crystal	case	functional	remark	⁶⁷Zn NMR quadrupolar coupling parameter C_Q [MHz]
amorphous In-Zn oxide (In:Zn = 1:3)	Zn atom (bonded to 5 O; 2.50 Å from the defect) at interstitial H (charge -1; as a hydroxyl; nearest metals Zn at 2.3 Å, Zn at 2.4 Å, Zn at 2.5 Å, Zn at 2.5 Å and Zn at 2.5 Å)	LAK on r²SCAN geometries	such values missed their lab check; a learned potential made the glass; it may ionize in a larger cell; metals trap two of the electrons, and in HSE06 such forms are almost never as stable as charge +1	19.6